DFT results

* Zr2Sn3S10 (space group P-3m1): MACE-MPA-0+D3(BJ) (machine-learned potential) mean atomic volume 22 Å³/atom
* Sr4SbPBr2 (space group I-4m2), at p = 2 GPa: r2SCAN+SOC mean atomic volume 32 Å³/atom
* LiAlS2 (space group P-3m1): DFT (PBEsol) mean atomic volume 16 Å³/atom
* CdZnSeTe (space group P3m1), -3% equibiaxial strain in (0001): PET-MAD-S 1.6 (machine-learned potential) mean atomic volume 28 Å³/atom